Calculated properties

At the MACE-MPA-0 (machine-learned potential) level, Ga2AlN2As (Imm2) (remark: doubtful: it relaxed to a cell whose proportions differ from the given one's by over 8%) shows a bulk modulus B of 98 GPa.
At the vdW-DF3-opt2 level, Si(W) (12-fold site) in cubic wolfram (Pm-3n, no. 223) (1 in 32) (remark: doubtful: it includes the strain energy of another functional's geometry) shows a substitutional energy of 0.2 eV.
At the PBEsol level, Pb substituting for Tl in Rb2NaTlF6 (Fm-3m) (1 in 4) (remark: doubtful: the cell isn't fully relaxed) shows a theoretical widest gap in the density of states around EF of 3.019 eV and a theoretical occupied-unoccupied gap of 0.167 eV.
According to PET-OMat-S (machine-learned potential), monoclinic TiTa3C3Si (Cm, no. 8) has a lowest ω_opt(Γ) (< 0 if imaginary) of 114.6 cm^-1.
According to LDA, the (11-20) facet of trigonal TiW2SiC4 (P3m1, no. 156) (6.4 Å film) (remark: doubtful: it includes the strain energy of another functional's geometry) has a surface energy σ of 1.7 J/m².
At the r2SCAN level, O(i)^{×} in orthorhombic Ca2RbCl5 (Immm, no. 71) (32-atom cell, from the pure elements) shows an E_f of 0.9 eV.
At the r2SCAN+SOC level, tetragonal NbTiHf2N4 (I-4m2, no. 119) (remark: doubtful: it includes the strain energy of another functional's geometry) shows a formation enthalpy of -1.7 eV per atom.
At the WC level, Hg substituting for Ga in TlSe-type InGaSe2 (I4/mcm) (1 in 8) shows a density of states within about 0.4 eV of the Fermi energy of 0.228 states/eV per atom.
According to HSE06, the (100) facet of tetragonal Cu2Ag2Co3 (I4mm, no. 107) (5.3 Å film) (remark: doubtful: it includes the strain energy of another functional's geometry) has a surface energy σ of 1.2 J/m².
At the SCAN level, Zr(Ta) (site 1 of 2) in monoclinic Ta2YLaO8 (C2, no. 5) (1 in 4) (remark: doubtful: it includes the strain energy of another functional's geometry) shows a substitutional energy of 1.3 eV.
According to PBEsol, the (100) facet of orthorhombic Ni5V (Cmmm, no. 65) (7.0 Å film) has a density of states within about 0.2 eV of the Fermi energy of 1.157 states/eV per atom.
At the r2SCAN level, orthorhombic ZnNi2Y (Pmma, no. 51) shows a theoretical band-gap energy of 0.0 eV.
According to HSE06, tetragonal CmCdO2 (P4/mmm, no. 123) has a magnetic moment of 1.8 Bohr magnetons per atom.
According to LAK, MoWNi4Si6 (Pm) has a density of states within about 0.4 eV of the Fermi energy of 0.234 states/eV per atom.
At the PBEsol level, the (10-10) facet of hexagonal GaY6Sb2 (P-62m, no. 189) (21.2 Å film) shows a density of states within about 0.2 eV of the Fermi energy of 1.442 states/eV per atom.
According to OFR2, tetragonal GaMoNbTi (P4mm, no. 99) has a density of states within about 0.4 eV of the Fermi energy of 0.518 states/eV per atom.